Computed values

GGA-PBE run on (11-20) L11 PtCo surface, slab thickness = 6.8 Å finished: magnetic moment per atom = 1.17 Bohr magnetons per atom
r²SCAN run on L10 AgAu [P4/mmm] (remark: doubtful: it includes the strain energy of another functional's geometry) finished: enthalpy of mixing ΔH_mix with respect to pure Fm-3m silver and Fm-3m gold = -77.45 meV/atom
r²SCAN run on titanium nitride (TiN), (110) face, slab thickness = 17.8 Å finished: density of states within about 0.2 eV of the Fermi energy = 0.414 states/eV per atom
GGA-PBEsol run on (11-20) A7 antimony surface, slab thickness = 8.7 Å finished: nearest-neighbor distance averaged over all atoms = 2.874 Å, separation of the film's two opposite outermost atomic planes = 6.234 Å, shortest interatomic distance d_min = 2.856 Å
r²SCAN+D3(BJ) run on zinc telluride (ZnTe), (110) face, slab thickness = 15.0 Å (remark: doubtful: it includes the strain energy of another functional's geometry) finished: surface energy = 0.46 J m-2; vs expt.: surface energy = 0.56 J/m² ((110) face, fracture energy, fracture experiments)
GGA-PBE run on (110) TiZrGe2Si2 surface [F222, no. 22], slab thickness = 6.6 Å finished: nearest-neighbor distance averaged over all atoms = 2.534 Å, separation of the film's two opposite outermost atomic planes = 6.232 Å, shortest interatomic distance d_min = 2.453 Å
PET-OMAD-S (machine-learned potential) run on Ru4GeSi3 [R3, no. 146], neutral silicon vacancy defect, 32-atom cell, μi = μi(pure element) finished: energy of formation = 3.22 eV
LAK run on Ga2In6Se5S3 [P3m1, no. 156] (remark: doubtful: it includes the strain energy of another functional's geometry) finished: heat of formation = -0.73 eV per atom
GGA-PBE run on Zr2Ti2Te3Se5, sheet finished: workfunction = 5.04 eV
SevenNet-0 (machine-learned potential) run on In5P4As [R3m, no. 160] finished: B0 = 56 GPa
r²SCAN run on GeSiO4 [P2/c, no. 13], neutral germanium vacancy defect, calculated in a cell of 24 atoms finished: total spin magnetic moment of the cell = 4 μB, maximum local spin moment = 0.529 μB
SevenNet-l3i5 (machine-learned potential) run on Ti2OS2 [P-6m2] finished: heat of formation = -1.86 eV per atom